DFT results

At the rev-vdW-DF2 level, CH<sub>3</sub>CHCH on the Hf/N-terminated (100) surface of HfN (remark: the program warned about an electronic state) shows a net Bader charge of the adsorbate of -0.68 e, an adsorbate-induced work function change, one adsorbate per 1.03 nm² of 0.19 eV and a highest-frequency harmonic mode of the adsorbate of 3002 1/cm.
At the RPBE//r2SCAN+rVV10 level, the etch step *MoCl4 + *Cl → MoCl5(g) (the Mo is an adatom, and takes Cl from the terrace) on Mo(110) with 3.6 Cl/nm² on the terrace (1.12 nm^2 surface supercell) (remark: not checked against measurements; the open-shell product is less sure) shows a net reaction energy after product desorption of 4.70 eV.
At the r2SCAN level, an In atom (bonded to 6 O; 3.38 Å from the defect) at interstitial H (charge -1; as a hydroxyl; nearest metals Zn at 2.3 Å, Zn at 2.5 Å, In at 2.8 Å, In at 2.8 Å and Zn at 2.9 Å) in amorphous 3:1:2 indium-gallium-zinc oxide (remark: such values missed their lab check, which had only other elements; a learned potential made the glass; it may ionize in a larger cell; metals trap two of the electrons, and in HSE06 such forms are almost never as stable as charge +1) shows an indium-115 quadrupolar coupling C_Q of 232 MHz and an electric-field-gradient (EFG) asymmetry η of 0.44.
According to r2SCAN+rVV10, the band of the rock of PH2 bonded to Si (one mode per cell) at the reacting site after the step PH3(g) → PH2* + H* (at an adatom and the nearest rest atom (bare Si and bare Si)) on clean Si(111)-2×2 with adatoms (supercell cross-section 1.5 nm²) (remark: the product may have lower forms) has a harmonic vibrational wavenumber ν̃ of 691 1/cm and a harmonic frequency with H replaced by D of 511 1/cm.
According to HSE06-D3(BJ)//r2SCAN+rVV10, the reaction aniline → C6H6N(CH3)* + H* (in which the surface's O-C bond parts, with what it took from the surface in brackets) on α-cristobalite SiO<sub>2</sub>(101) surface with 4.9 OCH<sub>3</sub> groups per nm² (simulation cell cross-section 1.63 nm²) (remark: r2SCAN+rVV10 missed its lab check on barriers) has an activation barrier from the adsorbed state of 3.05 eV and a ΔE‡ relative to the separated reactants of 2.40 eV.
According to harmonic transition-state theory on rev-vdW-DF2, the reaction CH2CH* → CH2C* + H* on Si-terminated Mo3Si(110) (remark: this method missed its lab check on barriers) has a log10 k<sub>f</sub>(200 °C) in s⁻¹ of 7.7, a log10 k<sub>f</sub>(300 °C) in s⁻¹ of 8.6, a log10 k<sub>f</sub>(400 °C) in s⁻¹ of 9.3 and a log10 of the reverse rate constant in s⁻¹ at 300 °C, per site at unit coverages of 10.4.
At the r2SCAN ΔSCF on r2SCAN+rVV10 geometries level, an N atom (in C4H12HfN2; bonded to 2 C and Hf; one of 2 alike) of the adsorbed product of the step O-H* + O-Hf(NMe2)3* → (O)2Hf(NMe2)2* + HNMe2 (earlier: Hf(NMe2)4 binds at O-H and loses NMe2 as HNMe2) on hydroxylated hexagonal La2O3(0001), with 10.0 OH per nm² (coverage 0.83 per nm²) (remark: not checked against measurements; one of several forms of this termination; the surface is metastable, as it has a lower form; the product may have lower forms) shows an initial-state contribution to ΔCEBE(N 1s) w.r.t. N bonded to 2 C and Hf in an isolated Hf(NMe2)4 molecule of -1.31 eV.
At the HSE06//r2SCAN+rVV10 level, the reaction H(surface) + 1/2 I2(g) → I(surface) + 1/2 H2(g) on Ge(111), with one H on each top Ge atom, after replacing 0.8 H per nm² by I (1.25 nm² cell) (remark: r2SCAN+rVV10 missed its lab check on metals) shows a cumulative average reaction energy up to this coverage, starting from zero of -0.90 eV.
At the ωB97M-V//PBE0-D3(BJ) level, the gas-phase reaction Pt(PF3)3 → Pt(PF3)2 + PF3 (remark: not checked against measurements) shows a bond strength as the dissociation enthalpy at T = 298 K of 130.9 kJ/mol, a ΔG<sub>r</sub> at 298 K and 1 bar of 82 kJ/mol, a ΔG<sub>r</sub> at 500 K and 1 bar of 47 kJ/mol and a ΔG<sub>r</sub> at 700 K and 1 bar of 12 kJ/mol.
At the r2SCAN+rVV10 level, the reaction Ga* + 3 F* + N2H4(g) → Ga vacancy + GaF3(N2H4)(g) at a top Ga atom (originally bonded to 3 F and 2 O) on fluorinated β-Ga2O3(010), with 11.6 F per nm² (1.37 nm² cell) (remark: not checked against measurements; the surface is metastable, as it has a lower form) shows an overall energy of reaction per atom etched of 3.18 eV.
According to harmonic transition-state theory on r2SCAN+rVV10//rev-vdW-DF2, the reaction Ta(NH)Cl4* → TaNCl4* + H* on N-terminated ε-TaN(10-11) (remark: the same calculation in rev-vdW-DF2 missed its lab check on barriers; the barrier may be far too high, as the path may not begin at the reactant's lowest pose) has a log10 of the reverse rate constant in s⁻¹ at 300 °C, per site at unit coverages of -2.4.
At the PBEsol on HSE06 geometries level, the (V<sub>O</sub>–V<sub>Zr</sub>) defect complex in monoclinic O<sub>2</sub>Zr (charge -3, spin 1/2, on the O site with 3 Zr at a mean 2.09 Å, about C1 symmetry, nucleus: Zr with 7 O at 2.06 to 2.28 Å, 3.39 Å from the atom with the most spin) (remark: hardly checked against measurements for such a metal; the orbital term is left out, and may be large; the isotropic part lacks core polarization) shows an anisotropic component (A∥ − A<sub>iso</sub>)/2 of the ⁹¹Zr hyperfine tensor of 0.59 MHz.
At the HSE06 (partly with r2SCAN force constants) + T-matrix and Boltzmann transport level, a Sn<sub>Si</sub> center in 4H-CSi (4H polytype, Si(h) site, q = 0, defect concentration 1×10²⁰ cm⁻³) (remark: the same calculation in r2SCAN missed its lab check; from a small supercell, whose images affect the defect strongly) shows an average defect scattering rate of 2 THz phonons from the force-constant difference alone of 0.016 ns⁻¹, an average defect scattering rate of 3 THz phonons from the force-constant difference alone of 0.10 ns⁻¹, an average defect scattering rate of 4 THz phonons from the force-constant difference alone of 0.43 ns⁻¹, an average defect scattering rate of 6 THz phonons from the force-constant difference alone of 5.0 ns⁻¹, an average defect scattering rate of 8 THz phonons from the force-constant difference alone of 46 ns⁻¹ and an average defect scattering rate of 12 THz phonons from the force-constant difference alone of 23 ns⁻¹.
At the r2SCAN-D4//rev-vdW-DF2 level, solid C8H20Sb2 (SMILES C[CH2][Sb]([CH2]C)[Sb]([CH2]C)[CH2]C) (molecular crystal, space group P-1, Z = 2 in the primitive cell) (remark: the same calculation in rev-vdW-DF2 missed its lab check on differences between like compounds; melting and decomposition are ignored; the crystal's bond lengths may be wrong, to judge by measurements) shows a log10 VP (Pa, 25 °C) of -0.1, a log10 VP (Pa, 50 °C) of 1.3, a log10 VP (Pa, 100 °C) of 3.4, a log10 VP (Pa, 150 °C) of 5.0 and a T<sub>subl</sub> at p<sub>sat</sub> = 1 Torr of 342 K.
At the HSE06-D3(BJ)//r2SCAN+rVV10 level, the reaction CH3* → CH3(g) (desorption of a radical) at a surface As adatom on otherwise clean GaAs(111)B-2×2 (an adjacent As free of adsorbates, cell area 1.66 nm²) (remark: not checked against measurements) shows a desorption reaction energy of 0.90 eV.
According to r2SCAN+rVV10, antipolar orthorhombic (Pbca) Hf<sub>0.5</sub>Zr<sub>0.5</sub>O<sub>2</sub> doped with 3.12 cat.% Mg, charge-compensated by oxygen vacancies on 1.56% of the O sites (on a (001) polar-phase template at -3% epitaxial strain, in its own energetically favored orientation, one Zr<sub>16</sub>Hf<sub>15</sub>MgO<sub>63</sub> quasirandom configuration) has a volume per cation site of 32.81 Å^3 and an average in-plane stress (positive = tensile, negative = compressive) of -4.3 GPa.
According to r2SCAN+rVV10, a short-circuited NbN(111)/HfO<sub>2</sub>(001)/NbN(111) capacitor with a polar Pca2_1 film and N-terminated electrodes (8 cation layers, rock-salt NbN strained to match the film, abrupt interfaces, single domain, polarization referenced to cubic fluorite) (remark: this method missed its lab check; an electrode reconstructed; includes any change in the interface's bonding) has a switching-induced shift of the electron injection barrier (P away from minus toward the electrode) of -1.03 eV, a ferroelectric modulation of the electron barrier height after scaling to a thick film (polarisation away from minus towards the electrode) of -0.83 eV and an effective screening length λ of -0.067 Å.
At the PBE0-D3(BJ) level, the gas-phase reaction In(OtBu)3 + H2O → In(OH)(OtBu)2 + tBuOH (remark: not checked against measurements; the saddle lies below the separated products; the reactants first form a complex; the barrier from the reactants' complex may be much higher) shows an enthalpy of activation at 298 K (one step, relative to separated reactants) of -55.3 kJ/mol and an activation entropy ΔS‡ at 298 K and 1 bar, elementary step, referenced to the isolated reactants of -148 J/(mol K).
According to transition-state theory on ωB97M(2)//PBE0-D3(BJ), the gas-phase reaction HfH4 + H2S → HfH3(SH) + H2 (remark: not checked against measurements; the reactants first form a complex; the barrier from the reactants' complex may be much higher) has a log10 of the effective first-order rate constant in s⁻¹ for 100 Pa of coreactant at 200 °C of 6.8, a log10 of the effective first-order rate constant in s⁻¹ for 100 Pa of coreactant at 300 °C of 6.4 and a log10 of the effective first-order rate constant in s⁻¹ for 100 Pa of coreactant at 400 °C of 6.1.
According to PBEsol + Boltzmann transport with a constant relaxation time, InTaS2 [P63/mmc] (r2SCAN structure) (remark: the same calculation in r2SCAN missed its lab check on Hall coefficients for a constant mean free path; without dispersion, so weakly bound layers or chains may lie too far apart; so anisotropic that a polycrystal's value can lie far from the mean) has a normal Hall coefficient at 295 K (low field along a, negative for n-type conduction) of 1.63 ×10⁻¹⁰ m³/C, a low-field ordinary Hall coefficient R<sub>H</sub> at 295 K for B ∥ c of -3.03 ×10⁻¹⁰ m³/C and an ordinary ⟨R<sub>H</sub>⟩ (295 K, B → 0, orientation average) of 0.075 ×10⁻¹⁰ m³/C.
At the r2SCAN+rVV10 level, one Pd adatom on unsupported graphene with one missing C atom, under 2% biaxial tension (as adsorbed) shows an electrons lost by Pd according to Bader charge analysis of 0.42 e, a site-projected moment of Pd (Hirshfeld scheme) of 0.00 μ_B, a total spin moment M<sub>tot</sub> of 0 μ_B and a nearest-neighbor Pd–C distance of 1.93 Å.
According to transition-state theory on rev-vdW-DF2//r2SCAN+rVV10, the reaction [C4H7O2]* + MoCl5 → Cl* + [C4H7O2]MoCl4* at a full inhibitor layer of butanoic acid (bound by nPrCOOH + OH* → C4H7O2* + H2O; 4.5 per nm²), less one molecule per cell, on amorphous Al<sub>2</sub>O<sub>3</sub> with 7.2 OH/nm² (1.11 nm² surface unit cell, gas-phase pressure of 10 Pa) (remark: not checked against measurements; an unconfirmed saddle; one patch of a glass that a learned potential made; the product can fall back, so it assumes a further step that takes 1 s; the reference layer relaxed to a lower form; the slab has a lower form; with estimated vibrations) has a lg(r<sub>net</sub> / s⁻¹) per site, competing pathways excluded, T = 250 °C of -17.5, a lg(r<sub>net</sub> / s⁻¹) per site, competing pathways excluded, T = 400 °C of -16.6 and a lg(r<sub>net</sub> / s⁻¹) per site, competing pathways excluded, T = 550 °C of -16.1.
At the ωB97X-D3(BJ) level, gaseous CrF4 (name: chromium tetrafluoride) shows a Hirshfeld charge on Cr of 0.90 e, a Hirshfeld charge q(F) per atom of -0.22 e, a Cr Hirshfeld spin population of 1.77 and a Hirshfeld spin population per F atom of 0.06.
At the r2SCAN+rVV10 level, the reaction Mo(CO)6 → Mo(CO)5* + CO (neutral ligand's displacement) on β-Si3N4(0001) with 6.0 NH2 and 6.0 NH per nm² (1.50 nm² cell) shows a transition-state interatomic distance of the Mo–N bond made in the reaction of 3.19 Å, a d(Mo–C) at the TS (bond cleaved) of 2.92 Å and a lower bound on the TS imaginary frequency of 107 1/cm.
At the PBEsol level, a Br<sub>i</sub> center in cubic diamond (C) (in the lowest-energy configuration along its migration path) (remark: the same calculation in r2SCAN missed its lab check) shows a relaxation volume ΔV<sub>rel</sub> of the +1 charge state, Fermi energy at the valence band edge of 22.9 Å^3 and a V<sub>rel</sub> (q = +1, E<sub>F</sub> = CBM) of 23.7 Å^3.
According to HSE06 on r2SCAN+rVV10 geometries, a free-standing (111) slab of polar orthorhombic (Pca21) Hf<sub>0.5</sub>Zr<sub>0.5</sub>O<sub>2</sub> with 3 cation layers (polar axis [001], Hf planes alternating with Zr planes, adsorbed F⁻ (positive face) and F on O sites (negative face), each at a coverage of 1 per 45 Å²) (remark: this method missed its lab check; the k-mesh can miss a band edge) has an ionization energy from the bulk VBM at the positive polar surface of 8.43 eV and a bulk-referenced ionization potential of the negatively polarized surface of 8.00 eV.
At the binary-encounter-Bethe (BEB) theory on Hartree-Fock orbitals with an ωB97M-V threshold level, gaseous ZnH(NEt2) (name: (diethylamido)hydridozinc) (remark: not checked against measurements) shows a total electron-impact ionization cross section at 8 eV of 0.0896 Å², a total electron-impact ionization cross section at 10 eV of 0.523 Å², a total electron-impact ionization cross section at 12 eV of 0.994 Å², a total electron-impact ionization cross section at 15 eV of 2.38 Å², a total electron-impact ionization cross section at 20 eV of 5.69 Å² and a total electron-impact ionization cross section at 30 eV of 10.7 Å².
According to r2SCAN+rVV10, a 4-layer stack of InSe in AbbA BaaB AbbA BaaB stacking (site order: bottom to top, uppercase = anion) (remark: not checked against measurements) has an avg. ESP at layer 2 atoms minus avg. ESP at layer 1 atoms (bottom-up numbering) of 13.2 mV, a net electron transfer from layer 1 to the overlying layer 2 of -0.11 ×10¹² cm⁻², an avg. ESP at layer 3 atoms minus avg. ESP at layer 2 atoms (bottom-up numbering) of 0.0 mV, a net electron transfer from layer 2 to the overlying layer 3 of 0.00 ×10¹² cm⁻², an avg. ESP at layer 4 atoms minus avg. ESP at layer 3 atoms (bottom-up numbering) of -13.3 mV and a net electron transfer from layer 3 to the overlying layer 4 of 0.11 ×10¹² cm⁻².
At the r2SCAN level, an O atom (bonded to 1 In, 1 Ga and 1 Zn; to 2 In, 1 Ga and 1 Zn without the defect; 2.53 Å from the defect) at an O vacancy (charge 0; the missing O was bonded to 2 In and 1 Ga; nearest metals Ga at 1.5 Å, In at 1.8 Å, Zn at 3.2 Å, In at 3.3 Å and Zn at 3.4 Å) in amorphous 5:1:6 indium-gallium-zinc oxide (remark: such values missed their lab check; a learned potential made the glass; includes a lasting rearrangement of the glass) shows a ¹⁷O QCC (C_Q) of 4.63 MHz and an electric-field-gradient (EFG) asymmetry η of 0.35.
At the r2SCAN-D4//ωB97X-D3(BJ) level, gaseous AlCl2(OMe) (name: dichloro(methoxo)aluminium) (remark: not checked against measurements) shows a vertical ionization energy of 10.49 eV, an IE_ad of 9.96 eV, an adiabatic EA of 1.05 eV and a vertical detachment energy of the anion of 2.53 eV.
According to HSE06 on r2SCAN geometries, a Zn atom (neighbours O at 1.97, 2.00 and 2.11 Å; nearest metal Zn at 2.48 Å; 1.69 Å from the defect) at an O vacancy (charge +1; the missing O was bonded to 1 In and 3 Zn; nearest metals Zn at 1.7 Å, Zn at 2.3 Å, Zn at 2.4 Å, In at 2.6 Å and Zn at 3.3 Å) in non-crystalline In-Zn oxide of metal composition In:Zn = 1:5 (remark: a learned potential made the glass; this form is never the stable one in HSE06) has a s-projected atomic spin population (PAW sphere) of 0.062 electrons, a n<sub>p</sub>↑ − n<sub>p</sub>↓ within the atomic PAW sphere of 0.043 electrons and an on-site d spin population (PAW sphere) of 0.019 electrons.
According to rev-vdW-DF2, the NH<sub>3</sub>* + I* → NH<sub>2</sub>* + HI* step on the (111) surface of NiSi with mixed Ni/Si termination has a transition-state N–H bond length for the bond being broken of 2.88 Å, a d(H–I) at the transition state for the incipient bond of 1.64 Å, a magnitude of the imaginary vibrational wavenumber at the saddle point, slab kept rigid of 170 1/cm, a net atomic Bader charges summed over the adsorbate in the transition state of -0.76 e and a ZPE correction to E<sub>a</sub>,fwd of -0.23 eV.